According to DFT (r2SCAN), a (110)-oriented surface of CuInSeS in Cc (Cu termination above S, from the bulk band edges) has an ionization potential (IP) of 5.17 eV.
At the r2SCAN+rVV10 level, a (0001)-oriented surface of K$_4$HgAs$_2$ in R-3m (K termination above As, from the bulk band edges) shows an ionization potential (IP) of 2.54 eV.